{"formula": "NbTiSr2O6", "sg": "P4/mmm", "case": "-1% isotropic strain within the (001) plane", "xc": "rev-vdW-DF2", "theoretical VBM–CBM gap [eV]": 0.00}